Formula & System & Theory & Remark & Result \\
\hline
organosilicate glass (SiCOH) with two methyl groups to three Si (modelled as Si27C18O45H54) & reaction Si-O + HCl → Si-Cl + H-O of one molecule with one Si-O bond, at one 1.63 Å bond picked for a low transition state, with the attacked Si bonded to 3 O and 1 C, and the leaving O to 2 Si at an angle of 140° to the bond, at the transition state & r2SCAN+rVV10 & the glass is a bond-switching model & d(Si–O) between the attacked and leaving atoms 1.97 Å; separation between the Si under attack and the incoming molecule's Cl 2.26 Å; Cl(molecule)–H(transferred) distance 2.16 Å; distance between the leaving-group oxygen and the transferring hydrogen 0.98 Å \\
amorphous SiO2 with one OH group to six Si (modelled as Si36O75H6) & reaction Si-OH + NH3 → Si-NH2 + H2O of one molecule with one Si-OH bond, at one 1.61 Å bond picked for a low transition state, with the attacked Si bonded to 4 O, and the leaving O to 1 H and 1 Si at an angle of 131° to the bond, with the molecule beside it, before it reacts & r2SCAN+rVV10 & the glass is a bond-switching model & d(Si–O) between the attacked and leaving atoms 1.61 Å; separation between the Si under attack and the incoming molecule's N 3.96 Å; N(molecule)–H(transferred) distance 1.02 Å; distance between the leaving-group oxygen and the transferring hydrogen 3.87 Å \\
amorphous phase of SiO$_2$ & reaction Si-O + NH3 → Si-NH2 + H-O of one molecule with one Si-O bond, at one 1.63 Å bond picked as typical, with the attacked Si bonded to 4 O, and the leaving O to 2 Si at an angle of 125° to the bond, in the product & r2SCAN+rVV10 & a learned potential made the glass; other bonds change too & d(Si–O) between the attacked and leaving atoms 2.69 Å; separation between the Si under attack and the incoming molecule's N 1.77 Å; N(molecule)–H(transferred) distance 3.21 Å; distance between the leaving-group oxygen and the transferring hydrogen 0.97 Å \\
H-free a-SiO_xC_y with 9 at.% C (cell composition Si$_{42}$C$_{10}$O$_{64}$) & reaction Si-O + NH3 → Si-NH2 + H-O of one molecule with one Si-O bond, at one 1.67 Å bond picked for a low transition state, with the attacked Si bonded to 4 O, and the leaving O to 2 Si at an angle of 158° to the bond, in the product & r2SCAN+rVV10 & the glass is a bond-switching model & d(Si–O) between the attacked and leaving atoms 2.87 Å; separation between the Si under attack and the incoming molecule's N 1.74 Å; N(molecule)–H(transferred) distance 1.50 Å; distance between the leaving-group oxygen and the transferring hydrogen 1.03 Å \\
Si$_{22}$C$_{22}$O$_{33}$H$_{66}$ supercell representing low-k OSG (SiCOH) with one terminal methyl per Si & reaction Si-O + H2 → Si-H + H-O of one molecule with one Si-O bond, at one 1.63 Å bond picked as typical, with the attacked Si bonded to 3 O and 1 C, and the leaving O to 2 Si at an angle of 148° to the bond, with the molecule beside it, before it reacts & r2SCAN+rVV10 & the glass is a bond-switching model & d(Si–O) between the attacked and leaving atoms 1.63 Å; distance from the molecule-derived attacking H to the attacked Si site 3.51 Å; d(H_attacking–H_transferred) 0.74 Å; distance between the leaving-group oxygen and the transferring hydrogen 3.33 Å \\
amorphous phase of Si$_2$N$_2$O & reaction Si-O + HBr → Si-Br + H-O of one molecule with one Si-O bond, at one 1.63 Å bond picked as typical, with the attacked Si bonded to 2 O and 2 N, and the leaving O to 2 Si at an angle of 135° to the bond, in the product & r2SCAN+rVV10 & a learned potential made the glass & d(Si–O) between the attacked and leaving atoms 2.98 Å; separation between the Si under attack and the incoming molecule's Br 2.16 Å; Br(molecule)–H(transferred) distance 3.16 Å; distance between the leaving-group oxygen and the transferring hydrogen 0.98 Å \\